{"compound": "hexagonal NiCrSb2 (nickel chromium antimonide)", "space_group": "P6_3/mmc, hexagonal", "method": "HSE06", "remark": "not the ground state", "lowest optical-branch frequency at the BZ center (negative for an imaginary mode) [cm^-1]": 39.55}
{"compound": "In4MgS3", "space_group": "P2/c", "method": "PET-OMAD-S (machine-learned potential)", "lowest optical-branch frequency at the BZ center (negative for an imaginary mode) [cm^-1]": 11.28}
{"compound": "cubic Ti-Au compound TiAu3", "space_group": "Pm-3m, cubic", "method": "MACE-MPA-0 (machine-learned potential)", "lowest optical-branch frequency at the BZ center (negative for an imaginary mode) [cm^-1]": 48.68}
{"compound": "Fe2Pt7", "space_group": "P-62m", "method": "EAM (force field)", "lowest optical-branch frequency at the BZ center (negative for an imaginary mode) [cm^-1]": 17.52}